Computed values

formula & space group & case & experiment & theory & result \\
\hline
Sc8CN3 & R-3m & (01-12) surface & - & r2SCAN meta-GGA & γ_surf 1.30 J/m2 \\
α-quartz-type gallium arsenate & P3121, No. 152 & - & density 4.2 g/cm³ (hexagonal) & r2SCAN meta-GGA & ρ_calc 4.20 g/cm3; decomposition energy ΔEd (compound minus competing phases) -60 meV atom⁻¹; E_coh 4.50 eV atom⁻¹ \\